We ran r2SCAN on a Zn atom (bonded to 4 O; 3.99 Å from the defect) at interstitial H (charge +1; as a hydroxyl; nearest metals Ga at 2.3 Å, Zn at 2.4 Å, Ga at 2.5 Å, Ga at 2.5 Å and Zn at 2.6 Å) in amorphous Ga-Zn oxide (Ga:Zn = 2:1) (remark: not checked against measurements; a learned potential made the glass; without the cell's charged background, about 0.2 eV higher per unit of positive charge; with the core hole its sign may differ) and found that its Zn 1s BE shift (initial state only) vs. mean Zn BE of the defect-free film is 0.50 eV and its Zn 1s binding energy shift in the initial-state approximation, relative to the same atom without the defect is 0.07 eV.